- InBi2Te4 [R3m], R3m order with 10% unlike pairs: r2SCAN+D3(BJ) ΔH_f -0.3 eV per atom